Simulation summary

clean TiN(100) vs. amorphous Si3N4 (4.3 NH2/nm², 4.3 NH/nm²), initial uptake of SiH2I2 after the inhibitor butanethiol (100 Pa; a layer with a one-molecule gap in each cell wherever it stays), precursor at 10 Pa by transition-state theory on optB88-vdW//r2SCAN+rVV10 (no better than guessing on published processes) (remark: r2SCAN+rVV10 missed its lab check on sticking probabilities; first steps on ideal surfaces, not a film's selectivity; one patch of a glass that a learned potential made; the limits are for a further step that takes 1 s or no time; the slab has a lower form; this approach missed its lab check on selectivity; uptake on TiN(100) is rough) → lower limit of lg(r_TiN(100)/r_Si3N4) at 250 °C -11.1, lower limit of lg(r_TiN(100)/r_Si3N4) at 400 °C -11.1, lower limit of lg(r_TiN(100)/r_Si3N4) at 550 °C -11.1, upper bound on log10(r_TiN(100)/r_Si3N4) at 250 °C -4.5, upper bound on log10(r_TiN(100)/r_Si3N4) at 400 °C -3.3, upper bound on log10(r_TiN(100)/r_Si3N4) at 550 °C -2.5